## non-crystalline InGaZnO₄, O atom (bonded to 2 In and 1 Zn; to 2 In and 2 Zn without the defect; 2.62 Å from the defect) at an O vacancy (charge +2; the missing O was bonded to 3 In and 1 Zn; nearest metals Zn at 1.7 Å, In at 2.2 Å, In at 2.3 Å, Ga at 3.1 Å and Ga at 3.3 Å)
r2SCAN results
remark: such values missed their lab check; a learned potential made the glass; includes a lasting rearrangement of the glass; the sign means little, as η is near 1
¹⁷O quadrupolar coupling constant C_Q: -4.32 MHz
asymmetry parameter η of the electric field gradient tensor: 0.99